DFT results

Ag3SeF [R3] by r2SCAN → elastic constant (C15) -2.2 GPa
Fe2Pt5 [No. 15] by r2SCAN → elastic constant (C44) 53.0 GPa, elastic constant (C55) 91.8 GPa, elastic constant (C66) 63.3 GPa, elastic constant (C15) -3.8 GPa, elastic constant (C25) -9.4 GPa, elastic constant (C35) -5.4 GPa
Ge2TeS [P21/m] by r2SCAN → elastic constant (C46) -1.5 GPa
orthorhombic copper germanide by r2SCAN → elastic constant (C44) 51.7 GPa, elastic constant (C55) 51.2 GPa, elastic constant (C66) 58.5 GPa
YRh2GeSi [I4mm] by r2SCAN → elastic constant (C11) 249 GPa, elastic constant (C12) 121 GPa, elastic constant (C13) 100 GPa, elastic constant (C33) 245 GPa, elastic constant (C44) 84.9 GPa, elastic constant (C66) 117 GPa
YSc2ZrAs4 [No. 10] by r2SCAN → elastic constant (C44) 80.0 GPa, elastic constant (C55) 79.9 GPa, elastic constant (C66) 64.6 GPa, elastic constant (C15) -21.5 GPa, elastic constant (C25) 21.3 GPa, elastic constant (C35) -0.9 GPa
CdMoO2(PO4) [P21/c] by r²SCAN+U → elastic constant (C46) 2.4 GPa
YScO2S [No. 11] by r2SCAN → elastic constant (C44) 71.9 GPa, elastic constant (C55) 39.5 GPa, elastic constant (C66) 25.9 GPa, elastic constant (C15) 33.3 GPa, elastic constant (C25) 20.2 GPa, elastic constant (C35) 7.1 GPa
Sr2P4O12·6H2O [No. 2] by r2SCAN → elastic constant (C44) 21.7 GPa, elastic constant (C55) 21.4 GPa, elastic constant (C66) 22.7 GPa, elastic constant (C14) 1.0 GPa, elastic constant (C15) -4.5 GPa, elastic constant (C16) 2.9 GPa
Hf3Ti2Zn3 [No. 71] by r2SCAN → elastic constant (C11) 164 GPa, elastic constant (C12) 118 GPa, elastic constant (C13) 81.9 GPa, elastic constant (C22) 212 GPa, elastic constant (C23) 32.6 GPa, elastic constant (C33) 237 GPa
V2RuGe [No. 40] by r2SCAN → elastic constant (C11) 378 GPa, elastic constant (C12) 138 GPa, elastic constant (C13) 127 GPa, elastic constant (C22) 360 GPa, elastic constant (C23) 169 GPa, elastic constant (C33) 385 GPa
YAg2GaS4 [No. 1] by r2SCAN → elastic constant (C45) 2.9 GPa, elastic constant (C46) 0.4 GPa, elastic constant (C56) -0.5 GPa
C32H30CoN2O10 [P-1] by r²SCAN+rVV10 → elastic constant (C24) -3.9 GPa, elastic constant (C25) -0.7 GPa, elastic constant (C26) -2.5 GPa, elastic constant (C34) -8.2 GPa, elastic constant (C35) -0.8 GPa, elastic constant (C36) -4.1 GPa
C13H10BrNO2 [No. 2] by r²SCAN+rVV10 → elastic constant (C11) 17.4 GPa, elastic constant (C12) 7.7 GPa, elastic constant (C13) 9.9 GPa, elastic constant (C22) 30.2 GPa, elastic constant (C23) 8.8 GPa, elastic constant (C33) 15.2 GPa
VAlB4 [No. 191] by r2SCAN → elastic constant (C11) 631 GPa, elastic constant (C12) 87.9 GPa, elastic constant (C13) 38.9 GPa, elastic constant (C33) 446 GPa, elastic constant (C44) 108 GPa
YBS3 [No. 14] by r2SCAN → elastic constant (C44) 40.1 GPa, elastic constant (C55) 39.7 GPa, elastic constant (C66) 38.0 GPa, elastic constant (C15) -8.3 GPa, elastic constant (C25) 2.9 GPa, elastic constant (C35) -7.2 GPa
Mo3Al4Ge2 [C2] by r2SCAN → elastic constant (C44) 63.4 GPa, elastic constant (C55) 76.5 GPa, elastic constant (C66) 126 GPa, elastic constant (C15) 2.3 GPa, elastic constant (C25) -3.8 GPa, elastic constant (C35) -15.9 GPa
Ba2ScGaO5 [Imma] by r2SCAN → elastic constant (C44) 58.4 GPa, elastic constant (C55) 59.1 GPa, elastic constant (C66) 62.0 GPa
Ca13Pd2 [No. 2] by r2SCAN → elastic constant (C11) 34.7 GPa, elastic constant (C12) 10.6 GPa, elastic constant (C13) 10.5 GPa, elastic constant (C22) 33.7 GPa, elastic constant (C23) 13.2 GPa, elastic constant (C33) 33.7 GPa
LaAu [Cmcm] by r2SCAN → elastic constant (C11) 90.7 GPa, elastic constant (C12) 52.4 GPa, elastic constant (C13) 57.8 GPa, elastic constant (C22) 103 GPa, elastic constant (C23) 61.4 GPa, elastic constant (C33) 101 GPa
C12H8B2Br2O2 [No. 14] by r²SCAN+rVV10 → elastic constant (C11) 32.1 GPa, elastic constant (C12) 6.6 GPa, elastic constant (C13) 13.7 GPa, elastic constant (C22) 17.2 GPa, elastic constant (C23) 10.6 GPa, elastic constant (C33) 23.1 GPa
LaPtGa2Al4 [No. 123] by r2SCAN → elastic constant (C11) 197 GPa, elastic constant (C12) 41.8 GPa, elastic constant (C13) 66.3 GPa, elastic constant (C33) 169 GPa, elastic constant (C44) 69.7 GPa, elastic constant (C66) 52.1 GPa
Cs3AuS2 [No. 167] by r²SCAN+rVV10 → elastic constant (C11) 25.1 GPa, elastic constant (C12) 16.0 GPa, elastic constant (C13) 16.0 GPa, elastic constant (C33) 30.0 GPa, elastic constant (C44) 6.3 GPa, elastic constant (C14) 0.5 GPa
Li3NbO4 (lithium orthoniobate) [No. 13] by r2SCAN → elastic constant (C11) 176 GPa, elastic constant (C12) 53.4 GPa, elastic constant (C13) 37.5 GPa, elastic constant (C22) 194 GPa, elastic constant (C23) 46.8 GPa, elastic constant (C33) 262 GPa